With r2SCAN + T-matrix and Boltzmann transport, we obtain for Co on Si's site in 3C-SiC (F-43m) (charge +1, no free-carrier scattering, 1e20 defects/cm³) (remark: this method missed its lab check on dopants that give free carriers; the defect's scattering is probably a little low; may not be converged in the phonon mesh) a κ_lat at 300 K with the defect modeled as a pure force-constant perturbation of 391 W/m-K.